Relaxed structures from a DFT study of the reaction TaCl5 → TaCl4* + Cl* (dissociative adsorption) on bare Al(111)

They can include metastable forms and reference structures, such as a clean host or a free molecule. Learned potentials proposed many of the starting structures, and made any amorphous part.

A slab (Al64Cl5Ta), relaxed in r2SCAN+rVV10 with the first 32 atoms held:
70
Lattice="11.281 0 0 -5.6405 9.7696 0 0 0 25" pbc="T T F"
Al 0 1.628 6
Al 2.82 1.628 6
Al 5.641 1.628 6
Al 8.461 1.628 6
Al -1.41 4.071 6
Al 1.41 4.071 6
Al 4.23 4.071 6
Al 7.051 4.071 6
Al -2.82 6.513 6
Al 0 6.513 6
Al 2.82 6.513 6
Al 5.641 6.513 6
Al -4.23 8.956 6
Al -1.41 8.956 6
Al 1.41 8.956 6
Al 4.23 8.956 6
Al 1.41 0.814 8.303
Al 4.23 0.814 8.303
Al 7.051 0.814 8.303
Al 9.871 0.814 8.303
Al 0 3.257 8.303
Al 2.82 3.257 8.303
Al 5.64 3.257 8.303
Al 8.461 3.257 8.303
Al -1.41 5.699 8.303
Al 1.41 5.699 8.303
Al 4.23 5.699 8.303
Al 7.051 5.699 8.303
Al -2.82 8.141 8.303
Al 0 8.141 8.303
Al 2.82 8.141 8.303
Al 5.641 8.141 8.303
Al 9.863 2.444 10.537
Al 5.631 4.88 10.534
Al 5.638 9.762 10.537
Al 2.82 0.019 10.578
Al 5.641 0.013 10.587
Al 4.232 2.414 10.62
Al 7.021 2.428 10.571
Al 1.434 2.457 10.6
Al -2.821 4.89 10.555
Al 0.016 4.875 10.579
Al 2.796 4.901 10.621
Al -4.226 7.325 10.555
Al -1.404 7.331 10.573
Al 1.422 7.322 10.587
Al 4.202 7.31 10.571
Al 2.812 9.766 10.573
Al -0.065 1.59 12.789
Al 8.433 1.623 12.849
Al -1.442 4.063 12.825
Al 4.239 4.077 12.811
Al 7.07 4.09 12.804
Al 5.666 6.52 12.802
Al -4.253 8.932 12.825
Al 4.212 8.934 12.849
Al -2.804 6.523 12.876
Al 0.015 6.518 12.864
Al -1.399 8.965 12.865
Al 1.414 8.959 12.899
Al 2.752 1.58 13.071
Al 1.334 4.035 13.075
Al 5.612 1.65 13.152
Al 2.825 6.481 13.151
Ta 3.206 3.472 15.225
Cl 5.486 2.281 15.405
Cl 3.312 6.044 15.402
Cl 2.432 1.162 15.529
Cl 0.818 3.962 15.526
Cl 3.611 3.708 17.525

A slab (Al64Cl5Ta), relaxed in r2SCAN+rVV10 with the first 32 atoms held:
70
Lattice="11.281 0 0 -5.6405 9.7696 0 0 0 25" pbc="T T F"
Al 0 1.628 6
Al 2.82 1.628 6
Al 5.641 1.628 6
Al 8.461 1.628 6
Al -1.41 4.071 6
Al 1.41 4.071 6
Al 4.23 4.071 6
Al 7.051 4.071 6
Al -2.82 6.513 6
Al 0 6.513 6
Al 2.82 6.513 6
Al 5.641 6.513 6
Al -4.23 8.956 6
Al -1.41 8.956 6
Al 1.41 8.956 6
Al 4.23 8.956 6
Al 1.41 0.814 8.303
Al 4.23 0.814 8.303
Al 7.051 0.814 8.303
Al 9.871 0.814 8.303
Al 0 3.257 8.303
Al 2.82 3.257 8.303
Al 5.64 3.257 8.303
Al 8.461 3.257 8.303
Al -1.41 5.699 8.303
Al 1.41 5.699 8.303
Al 4.23 5.699 8.303
Al 7.051 5.699 8.303
Al -2.82 8.141 8.303
Al 0 8.141 8.303
Al 2.82 8.141 8.303
Al 5.641 8.141 8.303
Al -1.419 7.304 10.544
Al 0.002 0 10.573
Al 2.812 0.018 10.567
Al 8.441 0.014 10.626
Al 1.434 2.432 10.591
Al 4.199 2.428 10.57
Al 9.863 2.427 10.598
Al 7.083 2.453 10.571
Al -0.002 4.865 10.572
Al 2.813 4.893 10.556
Al 5.661 4.855 10.578
Al 8.442 4.862 10.585
Al 1.416 7.346 10.58
Al 4.225 7.327 10.569
Al 7.046 7.314 10.567
Al 0.023 9.737 10.55
Al 5.645 1.623 12.701
Al 4.186 4.129 12.788
Al -0.002 6.515 12.838
Al 5.643 6.504 12.848
Al -1.43 8.9 12.767
Al 0.079 1.62 12.878
Al -1.388 4.09 12.854
Al 1.419 4.068 12.891
Al -2.838 6.477 12.86
Al 2.803 6.549 12.868
Al 4.25 8.94 12.859
Al -4.21 8.954 12.887
Al 2.888 1.63 13.114
Al 8.565 1.637 13.122
Al 7.032 3.994 13.164
Al 1.378 9.023 13.17
Ta 6.603 1.667 15.188
Cl 4.026 1.662 15.354
Cl 6.686 4.123 15.492
Cl 1.021 8.969 15.483
Cl 9.009 1.632 15.596
Cl 6.342 1.656 17.546

A slab (Al64Cl5Ta), relaxed in r2SCAN+rVV10 with the first 32 atoms held:
70
Lattice="11.281 0 0 -5.6405 9.7696 0 0 0 25" pbc="T T F"
Al 0 1.628 6
Al 2.82 1.628 6
Al 5.641 1.628 6
Al 8.461 1.628 6
Al -1.41 4.071 6
Al 1.41 4.071 6
Al 4.23 4.071 6
Al 7.051 4.071 6
Al -2.82 6.513 6
Al 0 6.513 6
Al 2.82 6.513 6
Al 5.641 6.513 6
Al -4.23 8.956 6
Al -1.41 8.956 6
Al 1.41 8.956 6
Al 4.23 8.956 6
Al 1.41 0.814 8.303
Al 4.23 0.814 8.303
Al 7.051 0.814 8.303
Al 9.871 0.814 8.303
Al 0 3.257 8.303
Al 2.82 3.257 8.303
Al 5.64 3.257 8.303
Al 8.461 3.257 8.303
Al -1.41 5.699 8.303
Al 1.41 5.699 8.303
Al 4.23 5.699 8.303
Al 7.051 5.699 8.303
Al -2.82 8.141 8.303
Al 0 8.141 8.303
Al 2.82 8.141 8.303
Al 5.641 8.141 8.303
Al 2.845 0.039 10.533
Al 11.246 0.018 10.54
Al 0.016 9.766 10.545
Al -1.397 2.435 10.585
Al 1.405 2.394 10.634
Al 4.205 2.437 10.58
Al 7.046 2.449 10.568
Al -2.82 4.894 10.59
Al 0.003 4.863 10.584
Al 2.816 4.864 10.568
Al 5.626 4.895 10.591
Al -1.425 7.302 10.562
Al 1.424 7.321 10.561
Al 4.268 7.319 10.62
Al 7.067 7.265 10.572
Al 2.824 9.76 10.568
Al -4.2 8.96 12.616
Al 5.647 1.638 12.846
Al 8.41 1.655 12.82
Al 2.778 6.49 12.834
Al -1.351 8.963 12.753
Al 1.373 4.019 12.903
Al 4.194 4.047 12.872
Al -1.442 4.104 12.883
Al 7.017 4.133 12.892
Al -0.005 6.504 12.858
Al 1.43 8.953 12.883
Al 4.228 8.973 12.924
Al -0.083 1.596 13.106
Al 2.83 1.596 13.126
Al 5.584 6.548 13.122
Al -2.833 6.555 13.119
Ta -5.042 9.017 15.12
Cl -3.046 7.316 15.336
Cl 2.592 0.914 15.358
Cl -0.623 1.348 15.485
Cl 5.03 6.892 15.466
Cl -4.885 8.981 17.475

A slab (Al64Cl5Ta), relaxed in r2SCAN+rVV10 with the first 32 atoms held:
70
Lattice="11.281 0 0 -5.6405 9.7696 0 0 0 25" pbc="T T F"
Al 0 1.628 6
Al 2.82 1.628 6
Al 5.64 1.628 6
Al 8.461 1.628 6
Al -1.41 4.071 6
Al 1.41 4.071 6
Al 4.23 4.071 6
Al 7.051 4.071 6
Al -2.82 6.513 6
Al 0 6.513 6
Al 2.82 6.513 6
Al 5.64 6.513 6
Al -4.23 8.956 6
Al -1.41 8.956 6
Al 1.41 8.956 6
Al 4.23 8.956 6
Al 1.41 0.814 8.303
Al 4.23 0.814 8.303
Al 7.051 0.814 8.303
Al 9.871 0.814 8.303
Al 0 3.257 8.303
Al 2.82 3.257 8.303
Al 5.64 3.257 8.303
Al 8.461 3.257 8.303
Al -1.41 5.699 8.303
Al 1.41 5.699 8.303
Al 4.23 5.699 8.303
Al 7.051 5.699 8.303
Al -2.82 8.141 8.303
Al 0 8.141 8.303
Al 2.82 8.141 8.303
Al 5.64 8.141 8.303
Al 7.075 2.446 10.545
Al 4.247 2.478 10.55
Al 0.016 0.033 10.579
Al 8.475 0.002 10.567
Al -1.382 2.437 10.585
Al 1.384 2.465 10.569
Al -2.803 4.893 10.572
Al 0.017 4.886 10.598
Al 2.818 4.861 10.628
Al 5.621 4.881 10.58
Al 1.409 7.329 10.574
Al 4.233 7.323 10.57
Al 7.046 7.317 10.557
Al -1.413 7.352 10.591
Al -2.792 9.75 10.569
Al -0.011 9.754 10.566
Al 2.823 1.636 12.702
Al 5.697 1.638 12.768
Al 7.048 4.067 12.84
Al -4.257 8.89 12.79
Al 4.239 8.965 12.85
Al 8.5 1.629 12.861
Al -1.441 4.082 12.853
Al -2.824 6.522 12.89
Al 2.826 6.542 12.859
Al 5.619 6.482 12.868
Al -0.034 6.588 12.879
Al 1.401 8.974 12.887
Al 1.35 4.162 13.116
Al -1.446 9.014 13.109
Al 0.076 1.656 13.161
Al 4.187 4.011 13.168
Ta 2.301 2.451 15.185
Cl 3.601 0.228 15.352
Cl 0.134 1.293 15.489
Cl 4.407 3.739 15.48
Cl 1.126 4.552 15.591
Cl 2.439 2.234 17.544

A slab (Al64Cl5Ta), relaxed in r2SCAN+rVV10 with the first 32 atoms held:
70
Lattice="11.281 0 0 -5.6405 9.7696 0 0 0 25" pbc="T T F"
Al 0 1.628 6
Al 2.82 1.628 6
Al 5.641 1.628 6
Al 8.461 1.628 6
Al -1.41 4.071 6
Al 1.41 4.071 6
Al 4.23 4.071 6
Al 7.051 4.071 6
Al -2.82 6.513 6
Al 0 6.513 6
Al 2.82 6.513 6
Al 5.641 6.513 6
Al -4.23 8.956 6
Al -1.41 8.956 6
Al 1.41 8.956 6
Al 4.23 8.956 6
Al 1.41 0.814 8.303
Al 4.23 0.814 8.303
Al 7.051 0.814 8.303
Al 9.871 0.814 8.303
Al 0 3.257 8.303
Al 2.82 3.257 8.303
Al 5.64 3.257 8.303
Al 8.461 3.257 8.303
Al -1.41 5.699 8.303
Al 1.41 5.699 8.303
Al 4.23 5.699 8.303
Al 7.051 5.699 8.303
Al -2.82 8.141 8.303
Al 0 8.141 8.303
Al 2.82 8.141 8.303
Al 5.641 8.141 8.303
Al 7.051 7.283 10.544
Al 0.004 0.009 10.553
Al 2.816 0.008 10.553
Al -1.393 2.434 10.556
Al 4.214 2.434 10.556
Al 7.051 2.456 10.599
Al 5.662 4.847 10.583
Al 8.44 4.847 10.583
Al 0.002 4.885 10.551
Al 2.819 4.885 10.551
Al -1.414 7.32 10.569
Al 4.235 7.32 10.568
Al 1.411 7.355 10.574
Al 0.022 9.757 10.61
Al 2.798 9.757 10.61
Al 1.411 2.407 10.659
Al 5.553 1.631 12.846
Al 8.548 1.631 12.846
Al -1.346 4.097 12.84
Al 4.166 4.097 12.84
Al 1.41 4.158 12.821
Al -4.23 8.843 12.768
Al -1.452 8.94 12.848
Al 4.274 8.94 12.847
Al -2.82 6.446 12.854
Al 5.64 6.445 12.853
Al 0.001 6.575 12.859
Al 2.819 6.575 12.857
Al 0.021 1.626 12.99
Al 2.8 1.625 12.991
Al 7.051 3.963 13.173
Al 1.411 9.058 13.218
Cl 1.415 1.519 14.98
Ta 7.05 1.695 15.123
Cl 7.05 4.136 15.558
Cl 1.411 9.011 15.575
Cl 4.89 1.692 16.028
Cl 9.213 1.693 16.022

A slab (Al64Cl5Ta), relaxed in r2SCAN+rVV10 with the first 32 atoms held:
70
Lattice="11.281 0 0 -5.6405 9.7696 0 0 0 25" pbc="T T F"
Al 0 1.628 6
Al 2.82 1.628 6
Al 5.641 1.628 6
Al 8.461 1.628 6
Al -1.41 4.071 6
Al 1.41 4.071 6
Al 4.23 4.071 6
Al 7.051 4.071 6
Al -2.82 6.513 6
Al 0 6.513 6
Al 2.82 6.513 6
Al 5.641 6.513 6
Al -4.23 8.956 6
Al -1.41 8.956 6
Al 1.41 8.956 6
Al 4.23 8.956 6
Al 1.41 0.814 8.303
Al 4.23 0.814 8.303
Al 7.051 0.814 8.303
Al 9.871 0.814 8.303
Al 0 3.257 8.303
Al 2.82 3.257 8.303
Al 5.64 3.257 8.303
Al 8.461 3.257 8.303
Al -1.41 5.699 8.303
Al 1.41 5.699 8.303
Al 4.23 5.699 8.303
Al 7.051 5.699 8.303
Al -2.82 8.141 8.303
Al 0 8.141 8.303
Al 2.82 8.141 8.303
Al 5.641 8.141 8.303
Al 2.828 0.002 10.547
Al 0.006 4.891 10.547
Al 0.016 0.032 10.581
Al 5.652 0.001 10.554
Al 8.483 0.013 10.566
Al -1.374 2.439 10.582
Al 1.402 2.438 10.587
Al 7.069 2.448 10.564
Al 4.237 2.474 10.592
Al -2.818 4.916 10.587
Al 2.851 4.875 10.592
Al 5.626 4.877 10.567
Al -4.201 7.313 10.588
Al -1.431 7.315 10.596
Al 1.417 7.337 10.554
Al 4.244 7.34 10.564
Al 2.857 1.579 12.823
Al 5.676 1.618 12.836
Al -1.444 4.09 12.815
Al 1.386 4.127 12.823
Al 7.011 4.055 12.839
Al 0.009 6.539 12.842
Al 2.829 6.549 12.837
Al 5.607 6.486 12.839
Al -4.231 8.917 12.816
Al -1.383 8.95 12.842
Al 8.5 1.636 12.861
Al 1.435 8.97 12.87
Al 4.257 8.985 12.862
Al 0.079 1.674 13.178
Al 4.161 4.031 13.203
Al -2.83 6.507 13.234
Ta 2.077 2.827 15.109
Cl -2.855 6.486 15.412
Cl -0.038 1.61 15.548
Cl 4.201 4.051 15.554
Cl 3.168 0.94 15.967
Cl 0.989 4.718 15.964

A slab (Al64Cl5Ta), relaxed in r2SCAN+rVV10 with the first 32 atoms held:
70
Lattice="11.281 0 0 -5.6405 9.7696 0 0 0 25" pbc="T T F"
Al 0 1.628 6
Al 2.82 1.628 6
Al 5.64 1.628 6
Al 8.461 1.628 6
Al -1.41 4.071 6
Al 1.41 4.071 6
Al 4.23 4.071 6
Al 7.051 4.071 6
Al -2.82 6.513 6
Al 0 6.513 6
Al 2.82 6.513 6
Al 5.64 6.513 6
Al -4.23 8.956 6
Al -1.41 8.956 6
Al 1.41 8.956 6
Al 4.23 8.956 6
Al 1.41 0.814 8.303
Al 4.23 0.814 8.303
Al 7.051 0.814 8.303
Al 9.871 0.814 8.303
Al 0 3.257 8.303
Al 2.82 3.257 8.303
Al 5.64 3.257 8.303
Al 8.461 3.257 8.303
Al -1.41 5.699 8.303
Al 1.41 5.699 8.303
Al 4.23 5.699 8.303
Al 7.051 5.699 8.303
Al -2.82 8.141 8.303
Al 0 8.141 8.303
Al 2.82 8.141 8.303
Al 5.64 8.141 8.303
Al 1.41 2.44 10.566
Al 4.227 2.434 10.555
Al 9.873 2.433 10.555
Al 7.05 2.451 10.586
Al 0.004 4.879 10.569
Al 2.817 4.879 10.569
Al 5.662 4.852 10.58
Al 8.44 4.852 10.58
Al -4.231 7.332 10.593
Al -1.408 7.309 10.552
Al 1.41 7.345 10.581
Al 4.228 7.31 10.555
Al -5.615 9.745 10.572
Al -2.848 9.745 10.575
Al 0.024 9.751 10.592
Al 2.796 9.751 10.594
Al 0.027 1.621 12.839
Al 2.794 1.624 12.84
Al 5.576 1.629 12.824
Al 8.523 1.628 12.825
Al -1.361 4.094 12.837
Al 4.181 4.097 12.839
Al -2.816 6.464 12.836
Al 5.639 6.466 12.838
Al -1.423 8.924 12.813
Al 4.247 8.923 12.818
Al 1.41 4.087 12.883
Al 0.011 6.541 12.863
Al 2.804 6.54 12.863
Al 7.051 3.983 13.179
Al -4.234 8.93 13.217
Al 1.409 9.032 13.204
Ta 7.047 1.692 15.108
Cl -4.153 8.85 15.394
Cl 7.064 4.133 15.547
Cl 1.387 9.01 15.555
Cl 4.871 1.705 15.976
Cl 9.227 1.668 15.968
